First-principles data

## otherwise clean Ge(001)-2×1, reaction SiH3* → SiH2* + H* (decomposition of an adsorbed fragment; the group's H moves to a surface Ge atom that is three or more bonds from its site, and its Si atom bonds to a surface Ge atom that is two bonds from its site) at the two atoms of one dimer (Ge-SiH3 and Sn-H), 2.56 nm² cell
r²SCAN+rVV10 results
remark: this method missed its lab check on barriers; a bare dimer is flat rather than buckled in some state; a spin crossing wasn't calculated; a structure isn't fully relaxed
ΔE‡: 1.19 eV
reverse barrier height E_b,rev: 0.97 eV

## antipolar Pbca phase of ZrO2 with 3.12% of anion sites occupied by N and 1.56% of O sites left vacant for charge compensation, lattice-matched to the (001) plane of the polar phase at 0% biaxial strain, in its own lowest-energy orientation, Zr32O61N2 supercell
PBEsol results
remark: not checked against measurements
minimum pseudocubic lattice parameter: 5.054 Å
intermediate pseudocubic lattice parameter: 5.080 Å
largest pseudocubic lattice parameter: 5.252 Å